RuCu5Al (#160); EV93; electronic density of states near the Fermi level (within about 0.2 eV): 0.610 states/eV per atom